Computed values

NbN (110) surface (space group I4_1md), 7.1 Å film / HSE06@PBE / electron affinity: 2.33 eV